Within r²SCAN+rVV10 with HSE06 band edges, KBr(110) [Fm-3m] deposited on Mg2Sn(110) [Fm-3m], lattice match 2 is found to have a valence offset (film less substrate) of -4.64 eV and a conduction offset (film less substrate) of 0.835 eV. the CaF2(111) [Fm-3m]/BN(0001) [P63/mmc] interface, lattice match 2 was studied in r²SCAN+rVV10, where its work of separation equals 0.280 J/m², its shortest distance across equals 2.86 Å and its interface dipole equals 0.289 eV. GdVO4(110) [I41/amd] deposited on BaAu2O4(100) [I41/a] was studied in r²SCAN+rVV10 with HSE06 band edges (remark: 4f levels left out), where its valence offset (film less substrate) equals -1.91 eV and its conduction offset (film less substrate) equals -0.457 eV. the Ca(110) [Fm-3m]/SrHg(110) [Pm-3m] interface was studied in r²SCAN+rVV10, where its work of separation equals 1.28 J/m², its shortest distance across equals 3.15 Å and its contact potential equals -0.0518 eV. Within HSE06+SOC, the In0.5Ga0.5As0.9375P0.0625–In0.5Al0.5As0.75P0.25 heterointerface, pseudomorphic on InP(001) is found to have an electron barrier from the first layer into the second of 0.584 eV, a hole barrier from the first layer into the second of 0.307 eV, a calculated first layer's gap of 0.698 eV and a calculated second layer's gap of 1.59 eV. HfO2(111) [P21/c] covered by Al(100) [Fm-3m] was studied in r²SCAN+rVV10 with HSE06 band edges (remark: this method failed a lab check: a barrier's change between two metals on one substrate), where its electron barrier equals 1.15 eV and its hole barrier equals 4.51 eV. As measured, Al on HfO2 has a Schottky barrier for electrons of 2.5 eV (ALD film on (100) Si, internal photoemission). Within r²SCAN+rVV10, the NaCl(110) [Fm-3m]/Bi2Se3O10(110) [C2/c] interface is found to have a work of separation of 0.356 J/m², a shortest distance across of 2.22 Å and an interface dipole of -0.126 eV. Within r²SCAN+rVV10, Fm-3m Na2S(110) on F-43m BN(110) is found to have a work of separation of 0.669 J/m², a shortest distance across of 2.12 Å and an interface dipole of -2.06 eV. the CoGa(110) [Pm-3m]/MgI2(0001) [P-3m1] interface was studied in r²SCAN+rVV10, where its shortest distance across equals 3.51 Å and its interface dipole equals 0.605 eV. Within r²SCAN+rVV10 with HSE06 band edges, YFeO3(001) [Pnma] covered by Pt3Ge(112) [I4/mcm] (remark: this method failed a lab check: a barrier's change between two metals on one substrate) is found to have an electron barrier of 1.67 eV and a hole barrier of 1.96 eV. Within r²SCAN+rVV10, the RbAgO(110) [I4/mmm]/GeSe(100) [Pnma] interface is found to have a work of separation of 0.373 J/m², a shortest distance across of 2.91 Å and an interface dipole of -1.18 eV. Ti4Ta9V5Ge6C12 in Cm was studied in r2SCAN, where its magnetic moment equals 0.00 μB per atom. the Ar(111) [Fm-3m]/Si3N4(0001) [P63/m] interface was studied in r²SCAN+rVV10, where its work of separation equals 0.146 J/m², its shortest distance across equals 3.45 Å and its interface dipole equals -0.172 eV. the Pt(111) [Fm-3m]/HfB2(0001) [P6/mmm] interface, lattice match 2 was studied in r²SCAN+rVV10, where its work of separation equals 6.32 J/m², its shortest distance across equals 2.58 Å and its contact potential equals 1.07 eV. Within r²SCAN+rVV10, P21/c HfO2(11-1) on P2/c ScTaO4(11-1) is found to have a work of separation of 2.23 J/m², a shortest distance across of 1.99 Å and an interface dipole of -0.0382 eV. the SnO2(101) [P42/mnm]/MgTi2O5(001) [Cmcm] interface was studied in r²SCAN+rVV10, where its work of separation equals 1.75 J/m², its shortest distance across equals 1.97 Å and its interface dipole equals 0.739 eV. Ba4Ta2O9(0001) [P63/m] deposited on Ba5Ta4O15(0001) [P-3m1] was studied in r²SCAN+rVV10 with HSE06 band edges, where its valence offset (film less substrate) equals 0.159 eV and its conduction offset (film less substrate) equals 1.41 eV. Within r²SCAN+rVV10, the LaPb3(111) [Pm-3m]/BAs(111)A [F-43m] interface, lattice match 2 is found to have a shortest distance across of 2.46 Å and an interface dipole of -0.614 eV. Within r²SCAN+rVV10, the AcH2(111) [Fm-3m]/MgCl2(0001) [P-3m1] interface is found to have a shortest distance across of 2.97 Å and an interface dipole of 0.407 eV. Within r²SCAN+rVV10 with HSE06 band edges, Ca2SiO4(010) [Pnma] deposited on CuBSe2(101) [I-42d] is found to have a valence offset (film less substrate) of -3.88 eV and a conduction offset (film less substrate) of -0.298 eV. Fd-3m ZrMo2(111) on R-3c GaF3(01-12) was studied in r²SCAN+rVV10 (remark: this method failed a lab check: work of separation), where its work of separation equals 2.39 J/m². Within r²SCAN+rVV10 with HSE06 band edges, MgI2(0001) [P-3m1] deposited on Rb2PtS2(011) [Immm] is found to have a valence offset (film less substrate) of -3.16 eV and a conduction offset (film less substrate) of -1.43 eV. a 4H-SiC channel with an a-Si0.7Al0.3O1.85 dielectric was studied in r2SCAN (remark: a learned potential made the glass), where its insulator density equals 2.29 g/cm³ and its insulator's optical permittivity equals 2.20. Hg4InGa7O16 in C2/m was studied in r²SCAN+rVV10, where its calculated band gap equals 1.04 eV.